Compound & Symmetry & System & Method & Formation energy [eV per atom] & lab value \\
\hline
HfRu2Se6 & Pnnm & - & r2SCAN+rVV10 & -0.66 & - \\
CaCuMgVSe4 & P-1 & - & r²SCAN & -1.24 & - \\
BN & Amm2, orthorhombic & - & r²SCAN & -1.28 & BN (phase not stated): formation enthalpy = -251 kJ/mol (298 K, fluorine bomb calorimetry) \\
YIn$_3$N$_4$ & P3m1, trigonal & - & r²SCAN & -0.54 & - \\
In$_{21}$Ti$_{19}$N$_{40}$ & P3, trigonal & no spin & r²SCAN & -0.88 & - \\
MoRu7 & P-6m2 & - & r²SCAN & -0.04 & - \\
La$_2$Cr$_2$O$_5$ & P4$_2$/m, tetragonal & - & r2SCAN+U & -2.93 & - \\
ZrSnSe$_3$ & Pnma, orthorhombic & - & r²SCAN & -1.14 & - \\
Lu$_2$NiCrO$_6$ & P2$_1$/c, monoclinic & - & r2SCAN+U & -2.85 & - \\
Co$_2$Hf$_2$NbN$_5$ & P1, triclinic & - & r²SCAN & -1.09 & - \\
Al2Se3 & P3m1 & - & r2SCAN+rVV10 & -0.97 & Al2Se3 (phase not stated): formation enthalpy = -129 kcal/mol (298 K) \\
MnV$_2$O$_4$F$_2$ & P4$_2$/mnm, tetragonal & - & r2SCAN+U & -2.55 & - \\